Computed values

1. dissociation of adsorbed CHNH$_2$ into adsorbed CNH$_2$ and H on Mo(111): optB88-vdW//rev-vdW-DF2 (remark: the same calculation in rev-vdW-DF2 missed its lab check) energy barrier for the surface reaction from the adsorbed initial state 0.35 eV
2. reaction (MeCp)* → cyclo[C(CH2)CHCHCHCH]* + H* on Ru(0001): RPBE//rev-vdW-DF2 energy barrier for the surface reaction from the adsorbed initial state 0.35 eV
3. dissociation of adsorbed CH$_2$CHCHCHO into adsorbed CH$_2$CHCHCO and H on Rh(111): RPBE//rev-vdW-DF2 energy barrier for the surface reaction from the adsorbed initial state 0.37 eV
4. the reaction HF* → F* + H* on Ir(211): RPBE//rev-vdW-DF2 energy barrier for the surface reaction from the adsorbed initial state 0.38 eV, TS energy vs. gas-phase reactant 0.35 eV